DFT results

| crystal | system | functional | result |
|---|---|---|---|
| TS1 structure for attack of HF on Si(OSiH3)(OH)2-OSiH3 (a molecular model of SiO2) leading to Si–O cleavage in water | 6 further explicit waters, etchant at 1 mol/L, associative path; at this point: Si-F forms | B3LYP-D4/C-PCM | Si-O distance (bond to the leaving group) 1.629 Å; magnitude of the imaginary frequency 131 cm-1; Si-F distance (forming bond) 2.332 Å; angle between the forming bond and the bond to the leaving group 82 degrees |
| second intermediate in the aqueous cleavage of the Si-O bond of Si(CH3)(OH)2-OSiH3 (a cluster model of a low-k organosilicate) by water (helped by H2SO4) | 3 further explicit waters, etchant at 1 mol/L, its parts already together, associative path; at this point: adduct | B3LYP-D4/C-PCM | Si-O distance (bond to the leaving group) 1.942 Å |
| the transition state of the gas-phase reaction CH3C(O)OH + Si(OH)3(Si(OH)3) → SiH(OH)3 + Si(OH)3(OC(O)(CH3)) | singlet path; second reactant: a molecular model of an oxygen vacancy, which is an Si-Si bond; surface modeled: silica | ωB97X-D3(BJ) | Si-O distance (forming bond) 1.80 Å; Si-O Mayer bond order (forming bond) 0.73 |
| third intermediate in the aqueous cleavage of the Si-O bond of Si(OSiH3)2F-OSiH3 (a cluster model of SiO2) by F⁻ with NH4⁺ | 3 further explicit waters, etchant at 1 mol/L, its parts already together, associative path; at this point: adduct | B3LYP-D4/C-PCM | Si-O distance (bond to the leaving group) 1.753 Å |
| fourth transition state in the aqueous cleavage of the Si-O bond of Si(NH2)2(OH)-OSiH3 (a cluster model of silicon oxynitride) by H3PO4 | 3 further explicit waters, etchant at 1 mol/L, associative path; at this point: 2 H transfers | B3LYP-D4/C-PCM | Si-O distance (bond to the leaving group) 1.834 Å; magnitude of the imaginary frequency 608 cm-1 |
| intermediate in the aqueous cleavage of the Si-O bond of Si(OCH3)2(CH2CH2CH3)-OCH3 by OH⁻ | 3 further explicit waters, etchant at 1 mol/L, associative path; at this point: adduct | B3LYP-D4/C-PCM | Si-O distance (bond to the leaving group) 1.831 Å |
| second intermediate in the aqueous cleavage of the Si-O bond of Si-OH at a corner of the cage Si4O6, whose other corners bear H (a cluster model of SiO2) by HF | 3 further explicit waters, etchant at 1 mol/L, associative path; at this point: adduct | B3LYP-D4/C-PCM | Si-O distance (bond to the leaving group) 1.847 Å; Si-F distance (new bond) 1.627 Å; angle between the new bond and the bond to the leaving group 84 degrees |
| the product complex of the gas-phase reaction Si(OCH3)3(CH2CH2CH3) + Si(NH2)4 → Si(NH2)3(NHSi(OCH3)2(CH2CH2CH3)) + CH3OH | singlet; second reactant: a molecular model of an amino group; surface modeled: silicon nitride | ωB97X-D3(BJ) | Si-O distance (bond that the reaction breaks) 5.56 Å; Si-O Mayer bond order (bond that the reaction breaks) 0.00; H-N distance (bond that the reaction breaks) 3.38 Å; H-N Mayer bond order (bond that the reaction breaks) 0.00; Si-N distance (bond that the reaction forms) 1.71 Å; Si-N Mayer bond order (bond that the reaction forms) 1.17 |
| third transition state in the aqueous cleavage of the Si-O bond of SiF2-O in the ring SiF2O(SiH2O)3 (a cluster model of SiO2) by water | 3 further explicit waters, in pure water, associative path; at this point: Si-O breaks and H transfer | B3LYP-D4/C-PCM | Si-O distance (bond to the leaving group) 1.939 Å; magnitude of the imaginary frequency 359 cm-1 |
| second transition state (TS2) in the mechanism by which HF cleaves the Si–O bond of Si(OSiH3)F2-OSiH3 (a cluster representing SiO2) in water | 6 further explicit waters, etchant at 1 mol/L, associative path; at this point: Si-O forms | B3LYP-D4/C-PCM | Si-O distance (bond to the leaving group) 1.717 Å; magnitude of the imaginary frequency 50 cm-1; Si-O distance (forming bond) 3.084 Å; angle between the forming bond and the bond to the leaving group 77 degrees |
| first transition state in the aqueous cleavage of the Si-O bond of Si(OH)2-O in the ring Si(OH)2O(Si(OH)2O) (a cluster model of strained SiO2) by HF | 3 further explicit waters, etchant at 1 mol/L, associative path; at this point: Si-F forms and H transfer | B3LYP-D4/C-PCM | Si-O distance (bond to the leaving group) 1.697 Å; magnitude of the imaginary frequency 157 cm-1; Si-F distance (forming bond) 2.347 Å; angle between the forming bond and the bond to the leaving group 171 degrees |
| gaseous SiOF | name: fluorooxosilicon | ωB97X-D3(BJ) | Si-O distance 1.520 Å; Si-F distance 1.592 Å; F-Si-O angle 127 degrees |
| first transition state for Si-O bond cleavage by F⁻ in the SiO2 cluster model Si(OH)F2-OSiH3 in water | 1 further explicit water, etchant at 1 mol/L, associative path; at this point: Si-F forms | B3LYP-D4/C-PCM | Si-O distance (bond to the leaving group) 1.607 Å; magnitude of the imaginary frequency 122 cm-1; Si-F distance (forming bond) 2.542 Å; angle between the forming bond and the bond to the leaving group 79 degrees |
| first intermediate in the aqueous cleavage of the Si-O bond of SiF3-OSi(OH)3 (a cluster model of SiO2) by HF with acetic acid | 3 further explicit waters, etchant at 1 mol/L, its parts already together, associative path; at this point: adduct | B3LYP-D4/C-PCM | Si-O distance (bond to the leaving group) 1.641 Å |
| intermediate 1 in the scission of the Si-O bond of SiO2 (cluster model Si(OSiH3)(OH)F-OSiH3) by HF in an aqueous medium | 3 further explicit waters, etchant at 1 mol/L, associative path; at this point: adduct | B3LYP-D4/C-PCM | Si-O distance (bond to the leaving group) 1.662 Å |
| Si(OH)3–OPO(OH)2 in an aqueous environment | starting structure, before any attack on the bond at the dash | B3LYP-D4/C-PCM | Si-O distance (bond to the leaving group) 1.662 Å |
| intermediate in the aqueous cleavage of the Si-O bond of Si(CH3)(OH)2-OSiH3 (a cluster model of a low-k organosilicate) by F⁻ with NH4⁺ | 3 further explicit waters, etchant at 1 mol/L, its parts already together, associative path; at this point: adduct | B3LYP-D4/C-PCM | Si-O distance (bond to the leaving group) 1.783 Å; Si-F distance (new bond) 1.805 Å; angle between the new bond and the bond to the leaving group 175 degrees |
| second transition state for H2SO4-assisted hydrolysis of the Si–O bond in the SiO2 cluster model Si(OH)3-OSi(OH)3 in aqueous solution | 3 further explicit waters, etchant at 1 mol/L, its parts already together, associative path; at this point: H transfer | B3LYP-D4/C-PCM | Si-O distance (bond to the leaving group) 1.835 Å; magnitude of the imaginary frequency 626 cm-1 |
| transition state of the gas-phase reaction Hf(CH3O)(MeCp)2(CH3) + cyclo[OSiH2OSiH2] → Hf(OSiH2OSiH2OCH3)(MeCp)2(CH3) | singlet path, step 2 of 2; second reactant: a molecular model of a siloxane ring of two Si; surface modeled: silica | ωB97X-D3(BJ) | Si-O distance (bond that the reaction forms) 1.78 Å; Si-O Mayer bond order (bond that the reaction forms) 0.70 |
| gas-phase reaction Si(CH3)2(N(CH3)2)2 + Si(OH)(OSiH3)3 → Si(OH)(CH3)2(N(CH3)2) + Si(OSiH3)3(N(CH3)2) | second reactant: a molecular model of a lone silanol; surface modeled: silica | ωB97X-D3(BJ) | Si-O distance (new bond in the first product) 1.66 Å; Si-O Mayer bond order (new bond in the first product) 1.20; Hirshfeld charge on the Si in the first product 0.45 e; Si-N distance (new bond in the second product) 1.69 Å; Si-N Mayer bond order (new bond in the second product) 1.21; Hirshfeld charge on the Si at the reaction site in the second product 0.57 e |
| TS1 structure for attack of H3PO4 on Si(OSiH3)2F-OSiH3 (a molecular model of SiO2) leading to Si–O cleavage in water | 3 further explicit waters, etchant at 1 mol/L, associative path; at this point: Si-O forms | B3LYP-D4/C-PCM | Si-O distance (bond to the leaving group) 1.617 Å; magnitude of the imaginary frequency 103 cm-1; Si-O distance (forming bond) 2.258 Å; angle between the forming bond and the bond to the leaving group 81 degrees |
| second intermediate in the aqueous cleavage of the Si-O bond of Si(CH2NH2)(OH)2-OSiH3 (a cluster model of a low-k film or a silane's monolayer) by water (helped by H3PO4) | 3 further explicit waters, etchant at 1 mol/L, associative path; at this point: adduct | B3LYP-D4/C-PCM | Si-O distance (bond to the leaving group) 1.813 Å |
| second transition state in the aqueous cleavage of the Si-O bond of Si(OH)-O at a corner of the cube Si8O12, whose other corners bear H (a cluster model of SiO2) by OH⁻ | 3 further explicit waters, etchant at 1 mol/L, associative path; at this point: Si-O breaks | B3LYP-D4/C-PCM | Si-O distance (bond to the leaving group) 2.312 Å; magnitude of the imaginary frequency 192 cm-1 |
| SiO2 cluster model Si(OH)3-OSi(OH)3 in the intermediate state of its Si–O bond-breaking reaction with HCl in water | 3 further explicit waters, etchant at 1 mol/L, its parts already together, associative path; at this point: adduct | B3LYP-D4/C-PCM | Si-O distance (bond to the leaving group) 1.820 Å; Si-Cl distance (new bond) 2.368 Å; angle between the new bond and the bond to the leaving group 179 degrees |
| Si(OCH3)2(CH2CH2CH3)–OCH3 in an aqueous environment | starting structure, before any attack on the bond at the dash | B3LYP-D4/C-PCM | Si-O distance (bond to the leaving group) 1.646 Å |
| TS3 (SiF3-OSiH3 + NH3, Si–O cleavage path, SiO2 cluster model, aq.) | 3 further explicit waters, etchant at 1 mol/L, associative path; at this point: 2 H transfers | B3LYP-D4/C-PCM | Si-O distance (bond to the leaving group) 1.841 Å; magnitude of the imaginary frequency 540 cm-1 |
| transition state (TS) of CH3CH2OH(g) + cyclo[NHSiH2NHSiH2](g) → CH3CH2OSiH2NHSiH2NH2(g) | singlet path; second reactant: a molecular model of a silazane ring of two Si; surface modeled: silicon nitride | ωB97X-D3(BJ) | Si-O distance (forming bond) 1.88 Å; Si-O Mayer bond order (forming bond) 0.62 |
| second transition state in the aqueous cleavage of the Si-O bond of Si(C3H7)(OH)2-OSiH3 (a cluster model of a low-k film or a silane's monolayer) by acid hydrolysis with H3O⁺ | 3 further explicit waters, etchant at 1 mol/L, associative path; at this point: Si-O breaks and H transfer | B3LYP-D4/C-PCM | Si-O distance (bond to the leaving group) 2.109 Å; magnitude of the imaginary frequency 450 cm-1 |
| intermediate in the aqueous cleavage of the Si-O bond of Si(OH)2-O in the ring Si(OH)2O(SiH2O)4 (a cluster model of SiO2) by OH⁻ | 3 further explicit waters, etchant at 1 mol/L, associative path; at this point: adduct | B3LYP-D4/C-PCM | Si-O distance (bond to the leaving group) 1.795 Å |
| TS1 for Si–O bond cleavage in Si(OSiH3)(OH)F-OSiH3 (SiO2 cluster model) by aqueous OH⁻ | 3 further explicit waters, etchant at 1 mol/L, associative path; at this point: Si-O forms | B3LYP-D4/C-PCM | Si-O distance (bond to the leaving group) 1.622 Å; magnitude of the imaginary frequency 60 cm-1; Si-O distance (forming bond) 2.731 Å; angle between the forming bond and the bond to the leaving group 79 degrees |
| second transition state in the aqueous cleavage of the Si-O bond of Si(OH)2-O in the ring Si(OH)2O(SiH2O) (a cluster model of strained SiO2) by HF with H3O⁺ | 3 further explicit waters, etchant at 1 mol/L, its parts already together, associative path; at this point: Si-O breaks and H transfer | B3LYP-D4/C-PCM | Si-O distance (bond to the leaving group) 1.926 Å; magnitude of the imaginary frequency 372 cm-1 |
| Si(OSiH3)2(OCH3)-OSiH3 cluster model of SiO2 at the second transition state of silicon–oxygen bond scission by OH⁻ in aqueous medium | 3 further explicit waters, etchant at 1 mol/L, associative path; at this point: Si-O breaks | B3LYP-D4/C-PCM | Si-O distance (bond to the leaving group) 2.381 Å; magnitude of the imaginary frequency 161 cm-1 |